Simulation summary

crystal  space group  theory  remark  formation energy from the elements [eV atom⁻¹]
Pb<sub>8</sub>S<sub>3</sub>SeTe<sub>4</sub>  R-3m, no. 166  r2SCAN+rVV10  doubtful: it includes the strain energy of another functional's geometry  -0.59
RbGeP  R3m, no. 160  r2SCAN+rVV10  -  -0.34
CuHgSe<sub>2</sub>  P3m1, no. 156  PET-OMAD-S (machine-learned potential)  -  -0.09
Nb<sub>2</sub>ZrSe<sub>4</sub>Te<sub>2</sub>  P3m1, no. 156  LDA  doubtful: it includes the strain energy of another functional's geometry  -0.83
Sn<sub>2</sub>InMgBa  I-4m2, no. 119  SevenNet-0 (machine-learned potential)  -  -0.48
LiO<sub>8</sub>  C2, no. 5  HSE06  doubtful: it relaxed to a cell whose proportions differ from the given one's by over 8%  0.11
La<sub>3</sub>O<sub>4</sub>Cl  P4/mmm, no. 123  PBEsol  -  -3.32
GaIn<sub>5</sub>As<sub>4</sub>Sb<sub>2</sub>  C222, no. 21  r2SCAN+rVV10  -  -0.28
Zn<sub>7</sub>Mo  Fm-3m, no. 225  PET-OMat-S (machine-learned potential)  -  -0.01
Cd<sub>3</sub>HgS<sub>2</sub>Se<sub>2</sub>  R3m, no. 160  r2SCAN+rVV10  -  -0.57
Hf3Zn2In  P4/mmm  OFR2  -  -0.20
La<sub>3</sub>KCs<sub>2</sub>Te<sub>3</sub>Se<sub>3</sub>  P1, no. 1  r2SCAN+D3(BJ)-ATM  doubtful: it includes the strain energy of another functional's geometry  -1.92
PtCuAl2  I-4m2  HSE06  doubtful: it includes the strain energy of another functional's geometry  -0.71
BaZrN2  I-42d  r²SCAN  -  -1.50
InAg<sub>2</sub>  R3m, no. 160  PBEsol  -  0.02
In<sub>2</sub>GeF<sub>4</sub>  I4/mmm, no. 139  MS0  doubtful: it includes the strain energy of another functional's geometry  -1.70